Simulation summary

DFT (PBEsol) predicts that the Sc2CoGa (110) surface (Fm-3m) (9.0-Å-thick slab) (remark: not the ground state) has a surface formation energy of 1.34 J/m2.
r2SCAN+rVV10 predicts that the (010) surface of Ag2CdSiS3Se (Cm) (11.7 Å film) has a surface formation energy of 0.57 J/m2.